Calculated properties

With r2SCAN, we obtain for BaAuSbSe3(010) surface (P21/m) (8.1 Å slab) an electron affinity χ of 3.76 eV.

With r2SCAN+D4, we obtain for MgCdSSe(010) surface (Cm) (8.3 Å slab) an electron affinity χ of 3.62 eV.

With HSE06, we obtain for the (100) surface of Hg5S2Te3 (I-4m2) (8.9 Å film) (remark: doubtful: the cells may differ in a second way, such as a distortion that only some of them made, so their differences needn't come from the stated change) an electron affinity χ of 4.39 eV.

Calculations on InGa2Al2P5(100) surface (I-4m2) (7.8 Å slab) with r2SCAN+D3(BJ) yield an electron affinity χ of 4.20 eV.

Calculations on Mg2ZnN2(100) surface (C2/m) (18.5 Å slab) with HISS yield an electron affinity χ of 3.04 eV.

Calculations on CaHgBr2(11-20) surface (R-3m) (6.2 Å slab) with HISS yield an electron affinity χ of 1.97 eV.

Calculations on K2PbSSe(010) surface (P21/m) (4.3 Å slab) with MVS yield an electron affinity χ of 1.11 eV.

With PBEsol, we obtain for Be2HgZn3S6(100) surface (C2) (11.1 Å slab) an electron affinity χ of 3.82 eV.

With rMS-RPBEl, we obtain for the (110) surface of In2PSb (I-42d) (4.4 Å film) an electron affinity χ of 3.40 eV.

With PBEsol, we obtain for BeCu2I4(101) surface (I-42m) (10.5 Å slab) an electron affinity χ of 2.57 eV.

Calculations on Ba2Nb2O7(110) surface (C2/m) (6.2 Å slab) with HSE06 yield an electron affinity χ of 1.68 eV.

With r2SCAN+rVV10, we obtain for the (11-20) surface of CdGeTeO6 (P312) (7.6 Å film) an electron affinity χ of 6.26 eV.

With r2SCAN, we obtain for the (010) surface of Pb4Cd2S3Se3 (C2/m) (12.4 Å film) an electron affinity χ of 3.36 eV.

Calculations on a sheet of Mg2SeI2 (P-3m1) (number of layers: 2) with rVV10 yield an electron affinity χ of 3.83 eV.

Calculations on Rb2LiAlH6(110) surface (Fm-3m) (11.3 Å slab) with HSE06 yield an electron affinity χ of 1.72 eV.

With HSE06, we obtain for the (110) surface of GeSiC (I41md) (14.2 Å film) an electron affinity χ of 4.85 eV.